With PBEsol, we obtain for Sr3S2Se in P-3m1 a hole effective mass (harmonic mean over directions) of 0.511 mₑ, a G_H of 32.65 GPa, an aggregate Young's modulus Y (VRH) of 80.57 GPa, an elastic stiffness constant C11 of 91.40 GPa and an elastic stiffness constant C12 of 25.84 GPa. Calculations on LiIn2AsS2 in I-4m2, tetragonal with vdW-DF-cx yield a hole effective mass (harmonic mean over directions) of 0.257 mₑ. Calculations on Cu2GaAlSeS3 in P1, triclinic with r2SCAN yield a hole effective mass (harmonic mean over directions) of 0.554 mₑ. With r2SCAN+D3(BJ), we obtain for Cd4Be2STe5 in P3m1 a hole effective mass (harmonic mean over directions) of 0.301 mₑ. With TASK, we obtain for Ga2BP3 in P3m1, trigonal a hole effective mass (harmonic mean over directions) of 0.244 mₑ. With r2SCAN, we obtain for Cd2InSbO6 in R3, rhombohedral a hole effective mass (harmonic mean over directions) of 2.380 mₑ. With PBEsol, we obtain for Na4GaI5 in C2/m, monoclinic a hole effective mass (harmonic mean over directions) of 0.999 mₑ, a G_H of 8.96 GPa, an aggregate Young's modulus Y (VRH) of 23.03 GPa, a Poisson's ratio (Hill) of 0.284, a longitudinal sound velocity v_l (polycrystalline) of 2.729 km s⁻¹ and a shear sound speed (polycrystalline) of 1.498 km s⁻¹. With AM05, we obtain for KRbNa2S2 in P4mm (remark: doubtful) a hole effective mass (harmonic mean over directions) of 1.461 mₑ. With r2SCAN, we obtain for Ag2CaSnS4 in I-42m (remark: doubtful) a hole effective mass (harmonic mean over directions) of 0.615 mₑ. With PBEsol, we obtain for In2Al2As3Sb in Pmm2, orthorhombic a hole effective mass (harmonic mean over directions) of 0.077 mₑ, a G_H of 29.51 GPa, an aggregate Young's modulus Y (VRH) of 75.85 GPa, a Poisson's ratio (Hill) of 0.285 and a theoretical Vickers hardness (H_v, empirical model) of 4.456 GPa. With r2SCAN+D3(BJ), we obtain for Na4H2O2BrCl in Pm (remark: doubtful) a hole effective mass (harmonic mean over directions) of 1.244 mₑ. Calculations on Si3GeTe4I4 in P1, triclinic with rVV10 (remark: doubtful: it relaxed to a cell whose proportions differ from the given one's by over 8%) yield a hole effective mass (harmonic mean over directions) of 0.218 mₑ, a G_H of 10.24 GPa, an aggregate Young's modulus Y (VRH) of 26.29 GPa, an ω_max(Γ) of the simulation cell of 449.9 cm^-1, an enthalpy of mixing ΔH_mix from the C2/m end members SiTeI and GeTeI of 2.884 meV/atom and a Poisson's ratio (Hill) of 0.284. With LDA, we obtain for KBrCl2 in R-3m, rhombohedral a hole effective mass (harmonic mean over directions) of 1.347 mₑ, a G_H of 7.72 GPa, an aggregate Young's modulus Y (VRH) of 20.79 GPa, an elastic stiffness constant C11 of 35.95 GPa and an elastic stiffness constant C12 of 20.95 GPa. With r2SCAN, we obtain for AgCuF6 in P312, trigonal (remark: doubtful) a hole effective mass (harmonic mean over directions) of 1.638 mₑ. With r2SCAN+SOC, we obtain for ordered Rb0.5Na0.5Br in R-3m, rhombohedral a hole effective mass (harmonic mean over directions) of 1.264 mₑ. Calculations on NaLiTe in F-43m, cubic with r2SCAN yield a hole effective mass (harmonic mean over directions) of 0.637 mₑ. Calculations on CaAl2TiO6 in R3, rhombohedral with AM05 (remark: doubtful) yield a hole effective mass (harmonic mean over directions) of 2.037 mₑ. With SCAN, we obtain for ordered AlAs0.2Sb0.8 in R3m, rhombohedral a hole effective mass (harmonic mean over directions) of 0.205 mₑ. Calculations on ordered Sr0.5Ca0.5Cl2 in P4/nmm, tetragonal (2 + 2 superlattice) with PBEsol (remark: doubtful) yield a hole effective mass (harmonic mean over directions) of 0.997 mₑ. Calculations on Rb2TeBr4I2 in C2/m with r2SCAN yield a hole effective mass (harmonic mean over directions) of 1.162 mₑ. Calculations on AlPS2Te2 in P1, triclinic with mTASK (remark: doubtful) yield a hole effective mass (harmonic mean over directions) of 1.004 mₑ. Calculations on ZnSiN2 (zinc silicon nitride) in R-3m, rhombohedral with PBEsol yield a hole effective mass (harmonic mean over directions) of 0.667 mₑ, a G_H of 126.8 GPa, an aggregate Young's modulus Y (VRH) of 325.6 GPa, an elastic stiffness constant C11 of 544.0 GPa and an elastic stiffness constant C12 of 132.3 GPa. Calculations on Fr2TlInI3Br in Pm, monoclinic with PBEsol (remark: doubtful) yield a hole effective mass (harmonic mean over directions) of 0.916 mₑ. Calculations on SrCaCdI6 in P312 with LDA yield a hole effective mass (harmonic mean over directions) of 0.590 mₑ, a G_H of 6.87 GPa, an aggregate Young's modulus Y (VRH) of 17.91 GPa, an ω_max(Γ) of the simulation cell of 187.7 cm^-1, an enthalpy of mixing ΔH_mix from the P-31m end members Ca2CdI6 and Sr2CdI6 of 1.308 meV/atom and a Poisson's ratio (Hill) of 0.303. Calculations on ZrSn2C3 in Imm2, orthorhombic with TASK yield a hole effective mass (harmonic mean over directions) of 0.542 mₑ. Calculations on Rb2HgTe in Fm-3m, cubic with LDA (remark: doubtful) yield a hole effective mass (harmonic mean over directions) of 0.734 mₑ. With mBEEF, we obtain for LiNbOsSi in F-43m, cubic a hole effective mass (harmonic mean over directions) of 0.470 mₑ. With PBEsol, we obtain for TiSiO4 (titanium orthosilicate) in Cmmm, orthorhombic a hole effective mass (harmonic mean over directions) of 1.791 mₑ, a G_H of 149.7 GPa, an aggregate Young's modulus Y (VRH) of 375.8 GPa, a Poisson's ratio (Hill) of 0.255 and a longitudinal sound velocity v_l (polycrystalline) of 10.35 km s⁻¹. Calculations on PbCuAgGeS3Se in P1, triclinic with WC yield a hole effective mass (harmonic mean over directions) of 1.012 mₑ. With r2SCAN+SOC, we obtain for MnZnS2 in P-4m2, tetragonal a hole effective mass (harmonic mean over directions) of 1.652 mₑ, a largest on-site spin moment of 4.205 Bohr magnetons and a highest atom-resolved orbital moment m_L in absolute value of 0.003 Bohr magnetons. Calculations on GaAl2As3 in C2221 with rMGGAC yield a hole effective mass (harmonic mean over directions) of 0.284 mₑ. Calculations on SrSbO2Cl in Cmcm, orthorhombic with r2SCAN yield a hole effective mass (harmonic mean over directions) of 2.554 mₑ.